Simulation summary

With r2SCAN with semicore states, we obtain for an O atom (bonded to 1 In, 1 Ga and 1 Zn at 1.91 to 2.13 Å) in a-InGaZnO4 at a low density of 5.53 g/cm³ (melt-quench model no. 2, without defects) (remark: such values missed their lab check; a learned potential made the glass) a ¹⁷O quadrupolar coupling constant C_Q of 5.35 MHz. With r2SCAN+rVV10//rev-vdW-DF2, we obtain for CH3CO adsorbed on Ru(0001) with an O precoverage of 13.8 nm⁻² (1.02 nm² surface supercell) (remark: the same calculation in rev-vdW-DF2 missed its lab check on clean surfaces) a formation energy referenced to gas-phase CH4, H2O and H2 of 2.99 eV and a ΔΔE_ads vs. clean surface (positive = weaker binding) of 1.46 eV. With transition-state theory on PBE0-D3(BJ), we obtain for the gas-phase reaction Se(OtBu)2 + H2O → Se(OH)(OtBu) + tBuOH (remark: not checked against measurements; the barrier from the reactants' complex may be much higher) a base-10 logarithm of the per-molecule reaction rate in s⁻¹ at 200 °C and p(co-reactant) = 100 Pa of -11.9, a base-10 logarithm of the per-molecule reaction rate in s⁻¹ at 300 °C and p(co-reactant) = 100 Pa of -9.4 and a base-10 logarithm of the per-molecule reaction rate in s⁻¹ at 400 °C and p(co-reactant) = 100 Pa of -7.7. With LAK on r2SCAN geometries, we obtain for an O atom (bonded to 3 In and 1 Zn at 2.09 to 2.18 Å) in amorphous In-Ga-Zn oxide (In:Ga:Zn = 3:1:2) (defect-free, quenched sample 7) (remark: such values missed their lab check; a learned potential made the glass; the sign means little, as η is near 1) a ¹⁷O quadrupolar coupling constant C_Q of -1.50 MHz. Calculations on the aqueous cleavage of the Si-O bond of Si(OH)2F-OSi(OH)3 (a cluster model of SiO2) by HF with acetic acid (3 further explicit waters, etchant at 1 mol/L, its parts already together, associative path) with r2SCAN-D4/SMD//B3LYP-D4 (remark: this method missed its lab check) yield a Gibbs free energy of the product complex relative to the separated reactants at 25 °C of -5.2 kJ/mol. With one-shot HSE06 on r2SCAN+rVV10 orbitals and geometries, we obtain for an unsupported 6-cation-layer HfO2 (101) slab cleaved from the tetragonal P42/nmc phase (indexed with a = 3.6 Å, b = 3.6 Å, c = 5.2 Å, no adsorbates, Al-doped in the first cation layer, 2 Al on Hf sites and 1 O vacancy per 45 Å² cell) (remark: not checked against measurements; the doped film is only metastable) an energy to dissolve Al from α-alumina, with the displaced host cations forming monoclinic HfO2 of 0.345 eV per Al. Calculations on an O atom (neighbours In at 2.10 Å (which has 5 O), In at 2.25 Å (4 O), In at 2.41 Å (6 O), In at 2.42 Å (6 O); 2.83 Å from the defect) at an O vacancy (charge +1; the missing O was bonded to 3 In; nearest metals In at 2.1 Å, In at 2.5 Å, In at 2.6 Å, In at 3.1 Å and In at 3.3 Å) in amorphous In-Zn oxide (In:Zn = 5:1) with DFT-r2SCAN (remark: a learned potential made the glass; it may ionize in a larger cell; this form is never the stable one in HSE06) yield a s-like net spin within the atom's PAW radius of 0.008 electrons and an α minus β p-electron population in the atom's PAW sphere of 0.073 electrons. With r2SCAN+rVV10, we obtain for the reaction HfCl4 → HfCl3* + Cl* at a full inhibitor layer of diethyl disulfide (bound by Et2S2 → 2 C2H5S*; 2.7 per nm²), less one molecule per cell, on bare W(110) (1.48 nm² cell) (remark: the inhibitors move aside, over an unknown barrier) a Hf–Cl distance between the reacting atoms in the transition state of 3.14 Å and a Cl–W distance between the reacting atoms in the transition state of 3.21 Å. Calculations on the reaction PH2(tBu) → PH(tBu)* + H* (opening one of the surface's Si-Si bonds; PH2(tBu) = (tert-butyl)phosphine) on 2×1-reconstructed Si(100) with both atoms of each dimer terminated by one H apiece (1.18 nm² surface unit cell) with ωB97M-V//r2SCAN+rVV10 (remark: r2SCAN+rVV10 missed its lab check on barriers) yield a surface reaction barrier starting from the adsorbed state of 1.42 eV and a saddle-point energy relative to the isolated reactants of 0.98 eV. With rev-vdW-DF2, we obtain for the reaction SiI3* → SiI2* + I* on Mo(110) (remark: a reactant or product has no intact minimum; further bonds break past the saddle) a length of the breaking Si-I bond in the transition state of 3.01 Å, a ν_imag of the transition state (magnitude, slab frozen) of 12 cm⁻¹, a net adsorbate charge at the transition state from Bader analysis of -0.73 e and a change in forward activation energy on including zero-point energy of 0.00 eV. With rev-vdW-DF2 with HSE06 band edges, we obtain for substitutional sulfur on the oxygen site (S_O) in triclinic HfZrO4 (space group #2) (at the 2i position of the ordered alloy, a site surrounded by 1 Hf, 2 Zr and 1 O atoms at 2.20 Å on average, with chemical potentials set to their elemental values) (remark: not checked against measurements) a defect formation energy at mid-gap of 4.89 eV and a lowest-formation-energy charge state at midgap of 0.00 e. With harmonic transition-state theory on rev-vdW-DF2, we obtain for the reaction SiCl3CH3* → CH3* + SiCl3* on Si-terminated C54-TiSi2(111) (remark: this method missed its lab check on barriers) a log₁₀ of the forward rate constant k_f (s⁻¹) at 200 °C of -9.9, a log₁₀ of the forward rate constant k_f (s⁻¹) at 300 °C of -5.9, a log₁₀ of the forward rate constant k_f (s⁻¹) at 400 °C of -3.0, a log10 of the backward rate constant in site⁻¹ s⁻¹ at 300 °C and unit coverages of -7.4 and a log10 of the reaction probability per gas-surface collision at 300 °C of -18.9. With PBE0-D3(BJ), we obtain for the gas-phase reaction BHEt2 → BHEt + Et (remark: not checked against measurements) a bond dissociation enthalpy at 298 K of 407.9 kJ/mol and a reaction entropy ΔS_r (298 K, 1 bar) of 192 J/(mol K). With rev-vdW-DF2 on r2SCAN+rVV10 geometries, we obtain for one Bi atom on free-standing pristine monolayer 1H-WS2 (remark: the same calculation in r2SCAN+rVV10 missed its lab check) a maximum binding energy over all sites, relative to the free atom (positive = bound) of 0.33 eV and a penetration transition-state energy vs. free atom of 8.23 eV. Calculations on XeF2 adsorbed on fluorinated monoclinic HfO2(001), with 7.6 bridging F per nm² (coverage 0.95 per nm², intact) with r2SCAN+rVV10 (remark: one of several forms of this termination; the surface is metastable, as it has a lower form; at best metastable, as a reacted form is lower in r2SCAN+rVV10) yield a slab deformation energy of 0.20 eV, an adsorbate deformation energy of 0.09 eV, an interaction energy between the distorted adsorbate and distorted surface of -1.36 eV, an E_ads,nl (nonlocal dispersion part of the adsorption energy) of -0.25 eV, a zero-point energy change upon adsorption (ΔZPE) of 0.02 eV and a highest harmonic wavenumber of the adsorbate of 562 cm⁻¹. With a collision-limit estimate on ωB97M(2)//PBE0-D3(BJ), we obtain for the gas-phase reaction VCl3(hmds) → VCl3 + hmds (hmds: bis(trimethylsilyl)amido) (remark: not checked against measurements) an upper-bound log10 k(p→∞) at 200 °C, with k in s⁻¹ of -17.1, an upper-bound log10 k(p→∞) at 300 °C, with k in s⁻¹ of -10.5 and an upper-bound log10 k(p→∞) at 400 °C, with k in s⁻¹ of -5.8. Calculations on the reaction C4H12NOSi* + H* → C4H13NOSi at a full inhibitor layer of bis(dimethylamino)dimethylsilane (bound by SiMe2(NMe2)2 + H* → SiC4H12N* + C2H7N; 2.0 per nm²) on OH-terminated amorphous TiO2 (4.1 OH nm⁻²) (1.46 nm² surface unit cell) with r2SCAN+rVV10 (remark: this method missed its lab check on layers' densities and losses; a higher saddle may lie on the way; one patch of a glass that a learned potential made) yield an energy barrier to reaction of 0.88 eV. Calculations on a Zn atom (bonded to 4 O at 1.91 to 2.02 Å) in non-crystalline In–Ga–Zn oxide with [In]:[Ga]:[Zn] = 2:1:2 (melt-quench model no. 3, without defects) with DFT-r2SCAN (remark: such values missed their lab check; a learned potential made the glass) yield a ⁶⁷Zn NQCC (C_Q) of 19.8 MHz and an EFG tensor asymmetry of 0.54. Calculations on Ta (space group Im-3m) (in biaxial tension in (110), equal strains in the plane, free along its normal) with DFT-r2SCAN (remark: past the first instability in r2SCAN) yield a ρv² of the softest acoustic branch as q → 0 (ε_biaxial = 8%) of 8.2 GPa and a ρv² of the softest acoustic branch as q → 0 (ε_biaxial = 12%) of -32.5 GPa. With ωB97M-V//ωB97X-D3(BJ), we obtain for the gas-phase reaction e + SbClBr → SbCl + Br⁺ + 2e (remark: not checked against measurements) a thermochemical threshold at 0 K of 14.32 eV. Calculations on the model's 5 O atoms bonded to three Al and one Zn in the amorphous Al2O3 in a stack of a-Al2O3/a-InGaZn4O7 stack with PBEsol on HSE06 geometries (remark: atoms' shifts narrowly missed their lab check; one small model of the interface; includes this model's interface dipole) yield an average initial-state oxygen 1s core-level binding energy shift with respect to the mean line position within the amorphous InGaZn4O7 of -0.61 eV, a lowest initial-state O 1s BE shift with respect to the average line position inside the a-InGaZn4O7 of -0.92 eV and a maximum initial-state O 1s binding energy minus the corresponding average inside the amorphous InGaZn4O7 of -0.31 eV. With r2SCAN with a full core hole, we obtain for an O atom (neighbours In at 2.08 Å (which has 6 O), In at 2.12 Å (5 O), In at 2.17 Å (5 O)) in non-crystalline In–Ga–Zn oxide with [In]:[Ga]:[Zn] = 10:1:1 (no defects, quench #4, broadening = 1 eV, energy calibrated to expt. ZnO peak) (remark: such values missed their lab check; a learned potential made the glass) an O K-edge onset energy (σ = 0.25 Mb) of 530.87 eV, an O K-edge absorption centroid position in the 528–548 eV window of 538.38 eV, an O K-edge XAS peak position (1st of 5 peaks) of 532.5 eV, an energy of the 2nd of 5 peaks in the O K-edge XANES of 536.7 eV, a position of the 3rd of 5 oxygen K-edge X-ray absorption peaks of 539.4 eV and an energy position of peak 4 of 5 in the O K-edge X-ray absorption near-edge structure of 542.1 eV. Calculations on the gas-phase dissociative ionization e⁻ + MoOCl(NEtMe) → MoOCl + NEtMe⁺ (rearranged) + 2 e⁻ with r2SCAN-D4//ωB97X-D3(BJ) (remark: not checked against measurements; a ground state's spin is unsure) yield a thermochemical threshold at 0 K of 8.64 eV. With ωB97M-V/C-PCM//B3LYP-D4, we obtain for the reaction of NH2OH, via its O atom, with the TiO2 cluster model Ti(OH)3-OTi(OH)3 that breaks the Ti–O bond in aqueous solution (explicit solvation by 3 extra waters, 1 molar etchant, direct channel, not via an adduct) (remark: this method missed its lab check; includes the metal's uptake of water; the metal may hold too few waters; forms with a further bridge, which can be much lower, were left out) a free energy of the pre-reaction complex with respect to the isolated reactants at 25 °C of 0.7 kJ/mol and a Gibbs free energy of the product complex relative to the separated reactants at 25 °C of 43.9 kJ/mol.